First-principles data

## wurtzite-kesterite CZSiS, biaxial ε∥ = -1.5%, (001) plane
DFT (PBEsol) results
effective mass of electrons: 0.23 m₀